Computed values

[HISS] near-interface Ge dangling-bond defect backed by one Ge and two O in GeO2 on Ge(001) (model 2), 1.1 Å into the amorphous GeO2 from interface 1, total charge 0, reaction: Ge-H + H′2 → Ge-H′ + HH′ (remark: one path at one site in one model; not checked against measurements): barrier for the forward reaction = 2.97 eV, activation energy of the reverse reaction = 2.53 eV, ΔE_rxn = 0.44 eV
[HISS] Si dangling bond with two Si and one O back bonds near the Si(001)/SiO2 interface, 1.2 Å into the Si from interface 1, total charge 0, reaction: Si-H → bare Si + H on a nearby anion (remark: one path at one site in one model; the same calculation in HSE06 missed its lab check): barrier for the forward reaction = 3.42 eV
[HISS] an O vacancy near the interface of HfO2 on Ga-terminated GaAs(001), 0.1 Å into the GaAs from interface 1, the upper cation-terminated (001) face of GaAs against HfO2, total charge 0, reaction: the O vacancy + H2 → 2 H on its cations (remark: one path at one site in one model; not checked against measurements): barrier for the forward reaction = 1.65 eV
[HSE] regular O atom near the interface of nitrided SiO2 on the polar faces of 4H-SiC, 1.5 Å into the amorphous SiO2 from interface 2, the C face, (000-1), of 4H-SiC against nitrided SiO2, total charge +1, reaction: H in a bond of the channel → H on the interface's O (remark: one path at one site in one model; not checked against measurements): barrier for the forward reaction = 0.52 eV, activation energy of the reverse reaction = 1.65 eV, ΔE_rxn = -1.13 eV
[LC-ωPBE] arsenic dangling bond backed by two Ga atoms and one As atom, near an Al2O3/GaAs(001) (As-terminated) interface, 1.6 Å into the GaAs from interface 2, the lower As-terminated (001) face of GaAs against Al2O3, total charge 0, reaction: As• + NH3 → As-NH2 + H (remark: one path at one site in one model; the released atom ends up bonded, not free; an end point may not be fully relaxed; more than one step, with one saddle converged; the path dips below its start; the reactants have a lower arrangement; not checked against measurements): barrier for the forward reaction = 0.58 eV
[HISS] an O vacancy near the interface of amorphous HfO2 on amorphous Al2O3, 0.1 Å into the amorphous Al2O3 from interface 1, total charge 0, reaction: the O vacancy + H2 → 2 H on its cations (remark: one path at one site in one model; the vacancy has moved by the start; more than one step, with one saddle converged; a lower spin state wasn't relaxed; not checked against measurements): barrier for the forward reaction = 1.04 eV
[r²SCAN] an N dangling bond (backed by three Ga) near the interface of HfO2 on GaN(0001), 1.2 Å into the GaN from interface 2, the N face, (000-1), of GaN against HfO2, total charge 0, reaction: N• + H2 → N-H + H (remark: one path at one site in one model; the released atom ends up bonded, not free; not checked against measurements): barrier for the forward reaction = 0.24 eV
[HISS] a Si dangling bond (backed by three Si) near the interface of HfSiO4 on Si(001), 0.5 Å into the Si from interface 2, the lower (001) face of Si against HfSiO4, total charge 0, reaction: Si-Cl + H2O → Si-OH + HCl (remark: one path at one site in one model; more than one step, with one saddle converged; not checked against measurements): barrier for the forward reaction = 1.45 eV